1. NbNi2Pd [P21/m], (001) surface, slab: large: the study of adsorption in BEEF-vdW (on RPBE's structures) σ_BEEF-vdW(ΔE_ads(C)) 0.27 eV, σ_BEEF-vdW(ΔE_ads(O)) 0.17 eV, BEEF-vdW error estimate for the adsorption energy of carbon relative to that of oxygen 0.37 eV